| compound | space group | method | result |
|---|---|---|---|
| Au2CaIn2 | P21/m | r2SCAN meta-GGA | density of states at the Fermi level with spin-orbit coupling 0.29 per eV per atom |
| CoTa2V3 | R-3m | r2SCAN meta-GGA | Curie transition temperature 249 K; T_ord (mean field) 304 K; T_CW 304 K; energy span of the magnon dispersion 133 meV |
| RuSc3Te2Y3 | P-62m | r2SCAN meta-GGA | ρ 5.68 g/cm3 |
| Cs2SrCu2H6 | R-3m | r²SCAN shifted to the HSE06 gap | refractive index at 589 nm (E ⊥ c) 2.00; index of refraction along c at a wavelength of 589 nm 1.97 |